Computed values

| Formula | Symmetry | System | Functional | Remark | Result |
|---|---|---|---|---|---|
| α-Al2O3 | R-3c, #167 | P dopant on an Al site, in the q = -2 charge state | r²SCAN | such values missed their lab check, which had only other elements | defect-induced change in the 2p binding energy of one aluminum atom 2.5 Å from the center of the defect (initial-state model, relative to the perfect crystal) -0.47 eV; mean Al 2p BE shift vs. defect-free bulk in the initial-state approximation (2 atoms 3.0 Å from the defect centre, lower-valued of 2 groups at this distance) -0.77 eV; Al 2p BE(defective) − BE(pristine), initial state only, 3-atom mean for the higher-valued of 2 kinds of site at 3.0 Å from the defect centre -0.58 eV; defect-induced change in the 2p binding energy of one aluminum atom 3.3 Å from the center of the defect (initial-state model, relative to the perfect crystal) -1.34 eV |
| AlN | - | native N interstitial, in the q = -1 charge state | r²SCAN | such values missed their lab check, which had only other elements | defect-induced change in the 2p binding energy of one aluminum atom 1.7 Å from the center of the defect (initial-state model, relative to the perfect crystal) -1.09 eV; mean Al 2p BE shift vs. defect-free bulk in the initial-state approximation (2 atoms 2.0 Å from the defect centre, lower-valued of 2 groups at this distance) -0.62 eV; Al 2p BE(defective) − BE(pristine), initial state only, single atom, higher-valued of 2 kinds of site at 2.0 Å from the defect centre -0.44 eV; defect-induced change in the 2p binding energy of one aluminum atom 3.0 Å from the center of the defect (initial-state model, relative to the perfect crystal) -0.76 eV; Al 2p binding-energy shift from the defect-free crystal in the initial-state approximation (average of 2 atoms 3.4 Å from the defect center) -0.28 eV |